vdW-DF2 run on YZrCu2Ga2 (P-6m2), (11-20) slab, 6.4 Å film finished: D(E) averaged from about 0.2 eV below to about 0.2 eV above E_F = 0.998 states/eV per atom
r2SCAN run on Ta2WMo3N4 (P4mm), (110) slab, 8.5 Å film finished: D(E) averaged from about 0.2 eV below to about 0.2 eV above E_F = 0.380 states/eV per atom
HISS+SOC run on InBi (Pmmn), (010) slab, 14.1 Å film (remark: doubtful) finished: D(E) averaged from about 0.2 eV below to about 0.2 eV above E_F = 0.411 states/eV per atom
r2SCAN run on ordered Ta0.8Nb0.2Mo (P4/mmm) finished: D(E) averaged from about 0.2 eV below to about 0.2 eV above E_F = 0.676 states/eV per atom
WC run on ordered InP0.5Sb0.5 (P21/m), (010) slab, 5.5 Å film finished: D(E) averaged from about 0.2 eV below to about 0.2 eV above E_F = 0.547 states/eV per atom
LDA run on Ag2SbS3 (Imm2), (010) surface, 11.8 Å film (remark: doubtful: the cell's symmetry or starting geometry may have kept it from a lower structure) finished: D(E) averaged from about 0.2 eV below to about 0.2 eV above E_F = 0.281 states/eV per atom
PBEsol run on Ti4AgZn (P4/mmm), (110) slab, 4.2 Å film finished: D(E) averaged from about 0.2 eV below to about 0.2 eV above E_F = 1.490 states/eV per atom
PBEsol run on Au4GaSnSb2 (I4/mmm), (100) slab, 5.6 Å film (remark: doubtful) finished: D(E) averaged from about 0.2 eV below to about 0.2 eV above E_F = 0.543 states/eV per atom
MS0 run on BaZnAlSi2 (I-4m2), (100) surface, 6.7 Å film finished: D(E) averaged from about 0.2 eV below to about 0.2 eV above E_F = 0.460 states/eV per atom
PBEsol run on LaNiGe (P4/nmm), (100) slab, 6.3 Å film finished: D(E) averaged from about 0.2 eV below to about 0.2 eV above E_F = 1.026 states/eV per atom
PBEsol run on AgCu9 (C2/m), (100) slab, 16.2 Å film finished: D(E) averaged from about 0.2 eV below to about 0.2 eV above E_F = 0.266 states/eV per atom
TM run on TaAl (P63/mmc), (11-20) surface, 8.7 Å film (remark: doubtful) finished: D(E) averaged from about 0.2 eV below to about 0.2 eV above E_F = 0.699 states/eV per atom
r2SCAN run on Sr2Au3Al6 (P-62m), (10-10) slab, 13.7 Å film (remark: doubtful) finished: D(E) averaged from about 0.2 eV below to about 0.2 eV above E_F = 0.439 states/eV per atom
OFR2 run on UV2O6 (P-31m) (remark: doubtful) finished: D(E) averaged from about 0.2 eV below to about 0.2 eV above E_F = 0.606 states/eV per atom, spin polarisation of the electronic states near the Fermi level = 99.99 %
LDA run on Zr2PdGe2 (P4/mbm) (remark: doubtful: the average over energy may be far from the value at the Fermi level itself, and can even change the other way) finished: D(E) averaged from about 0.2 eV below to about 0.2 eV above E_F = 0.492 states/eV per atom
MS-PBEl run on TiMoC, (11-20) film, about 8 Å thick finished: D(E) averaged from about 0.2 eV below to about 0.2 eV above E_F = 0.755 states/eV per atom